DFT results

When the (110) surface of Sc4Rh5In [P4/mmm] (6.8 Å film) is calculated with PET-OMAD-S+D3(BJ) (machine-learned potential), the surface energy is 2.34 J m⁻². When a (10-10)-oriented Sc3Sb2S surface [P-3m1] (thickness t = 13.6 Å) is calculated with DFT-PBEsol, the surface energy is 1.31 J m⁻². We ran rVV10 on a (010)-oriented SnSi8C surface [Cm] (thickness t = 7.4 Å) (remark: doubtful: it includes the strain energy of another functional's geometry) and found that its surface energy is 1.27 J m⁻². We ran DFT-PBEsol on a (11-20)-oriented Hf3C2 surface [R-3m] (thickness t = 9.8 Å) and found that its surface energy is 3.07 J m⁻². We ran DFT-PBEsol on the (110) surface of Fe3RhCo2 [P4/mmm] (6.0 Å film) and found that its surface energy is 2.51 J m⁻². When a (010)-oriented Ba2HgO2Br2 surface [C2/m] (thickness t = 10.6 Å) is calculated with DFT-HSE06, the surface energy is 0.42 J m⁻². When a (100)-oriented Mg2HfO4 surface [C2/m] (thickness t = 10.6 Å) is calculated with r²SCAN+rVV10 (remark: doubtful: it includes the strain energy of another functional's geometry), the surface energy is 0.95 J m⁻². We ran SevenNet-0 (machine-learned potential) on the (010) surface of Sc3Ru2Co [Cmmm] (6.6 Å film) and found that its surface energy is 1.74 J m⁻². When a (10-11)-oriented MnPt2Sn4 surface [R-3m] (thickness t = 11.1 Å) is calculated with PET-OMat-S (machine-learned potential), the surface energy is 0.69 J m⁻². When a (110)-oriented SrGeF6 surface [Fm-3m] (thickness t = 11.9 Å) is calculated with DFT-PBEsol, the surface energy is 0.52 J m⁻². We ran PET-OMAD-S (machine-learned potential) on the (110) surface of Ta4Ru [I4/m] (15.3 Å film) and found that its surface energy is 3.14 J m⁻². We ran DFT-HSE06 on a (100)-oriented TiMo2Ga2 surface [P4/mbm] (thickness t = 13.3 Å) (remark: doubtful: it includes the strain energy of another functional's geometry) and found that its surface energy is 2.92 J m⁻².